Task: estimate the ωB97X-D3(BJ) result for the gas-phase reaction Hf(MeCp)2(CH3)2 + cyclo[OSiH2OSiH2OSiH2] → Hf(OSiH2OSiH2OSiH2(cyclo[C(CH3)CHCHCHCH]))(MeCp)(CH3)2 (second reactant: a molecular model of a siloxane ring of three Si; surface modeled: silica).
Answer: reacting Si-O bond distance in reactant 2 1.64 Å, Mayer bond order in reactant 2 of the Si–O bond involved in the reaction 1.11 and Hirshfeld charge q(Si) at the reaction centre of the second reactant 0.51 e

Q: What does RPBE on rescaled PBEsol geometries give for the step running along the [010] direction on the (100) facet of Pt in #225 (no reconstruction, monolayer-high) (remark: not checked against measurements; not resolved from the numerical error)?
A: The step interaction parameter A (E_int/L = A/w² for step length L and terrace width w) is 455 meV Å.

Task: estimate the PBEsol ΔSCF on r2SCAN+rVV10 geometries result for an F atom (bonded to C, and to Zr of the surface) of intact adsorbed CHF3 on bare m-ZrO2(-111) surface (at a coverage of 0.75/nm²) (remark: its lab check passed, but had no case like this).
Answer: binding energy Eb of the fluorine 1s level with respect to the vacuum level of the surface without adsorbates (calibrated to one measured line) 693.64 eV

Task: estimate the DFT-PBEsol result for the band of the antisymmetric N-C stretch of CH3 bonded to N (mixed with the skeletal bend at Ga bonded to N and three O; one mode per cell) at the reacting site after the step SiMe3(NMe2) → SiMe3* + NMe2* on bare β-Ga2O3(010) (1.4 nm² cell) (remark: not checked against measurements; the product may have lower forms).
Answer: IR intensity per cell with the field normal to the surface 0.0 km/mol

Q: What does DFT (r2SCAN) give for bromine trapped by the platinum vacancy in Al2Pt in #225 (Br at a site neighboring 8 Al)?
A: The q_Bader(Br) is -1.09 e and the Br Bader volume is 29.6 Å3.

Q: What does binary-encounter-Bethe (BEB) theory on G0W0 levels//ωB97X-D3(BJ) give for gaseous HfCl(NH2) (name: amidochlorohafnium) (remark: not checked against measurements; the spin-orbit correction may lower a closed shell slightly too much)?
A: The total ionisation cross section σ_ion for 50 eV electrons is 11.9 Å², the total ionisation cross section σ_ion for 70 eV electrons is 12.0 Å², the total ionisation cross section σ_ion for 100 eV electrons is 11.3 Å², the total ionisation cross section σ_ion for 200 eV electrons is 8.66 Å², the total ionisation cross section σ_ion for 500 eV electrons is 4.95 Å² and the total ionisation cross section σ_ion for 1000 eV electrons is 2.97 Å².

Q: What does PBE0-D3(BJ) on r2SCAN+rVV10 geometries give for one He atom in amorphous phase of GeSe (energetically preferred site in one glass model, centered 2.89 Å from the nearest atom of the unperturbed network, closest approach He–Se at 2.93 Å) (remark: not checked against measurements; a learned potential made the glass)?
A: The dissolution energy (referenced to the free gas, negative if favorable) is 0.05 eV.

Q: What does ωB97X-D3(BJ) give for the transition state of the gas-phase protolysis Rh(EtCp)(cod) + HCl → Rh(cod)Cl + EtCpH (singlet path; EtCpH: 1-ethylcyclopentadiene, cod: 1,5-cyclooctadiene)?
A: The magnitude of ν_imag is 298 1/cm and the sum of Hirshfeld atomic charges Σq over the fragment from reactant 1 is 0.47 e.

Q: What does a mean-field microkinetic model on optB88-vdW//rev-vdW-DF2 (worse than guessing on published processes) give for Ni(acac)2-based thermal ALD of nickel on nickel (111) with N2H4 as the reactant gas (doses: 10 Pa for 2 s then 100 Pa for 10 s, with 5 s purges, acac: acetylacetonate) (remark: this model missed its lab check; the model has no sink for the precursor's carbon, so any that stays limits growth; saturation is unsure, as dense layers rebuild the surface; self-limited growth)?
A: The net per-cycle Ni growth at 300 °C is 1.9 atoms/nm² and the net per-cycle Ni growth at 400 °C is 2.3 atoms/nm².

Q: What does B3LYP-D4/C-PCM give for the first transition state in the aqueous oxidation of the Si-Si bond of SiF3-SiH(SiH3)2 (a cluster model of silicon) by H2O2 (3 further explicit waters, etchant at 1 mol/L, multistep oxidation; at this point: Si-O forms and H transfer)?
A: The silicon–silicon separation along the bond to the leaving group is 2.340 Å, the magnitude of the imaginary frequency ν‡ is 387 1/cm, the d(Si–O) of the forming bond is 1.968 Å and the attack angle relative to the bond to the leaving group is 89 °.

Task: estimate the PBE0-D3(BJ)//ωB97X-D3(BJ) result for the gas-phase formation of InClF2 and SiCl3F from InF3 and SiCl4 via ligand exchange (remark: not checked against measurements).
Answer: ΔrH(298 K) -109.5 kJ mol⁻¹

Task: estimate the PBEsol on HSE06 geometries result for the Ga_{Hf}–V_{O} complex in ZrHfO4 in #7 (polar orthorhombic phase, Hf and Zr in alternate (001) planes, charge +2, spin 1/2, on the O site with 2 Hf and 1 Zr at a mean 2.11 Å, about C1 symmetry, nucleus: Hf with 7 O at 2.01 to 2.41 Å, 2.41 Å from the atom with the most spin).
Answer: Voronoi spin population of the atom -0.007 electrons